## (001)-oriented CsAlSe2 surface (space group #15), 22.2 Å thick layer
WC results
computed lowest direct bandgap: 2.530 eV

## (010)-oriented Bi3InTe6 surface (space group #36), 7.6 Å thick layer
HSE06 results
computed lowest direct bandgap: 1.361 eV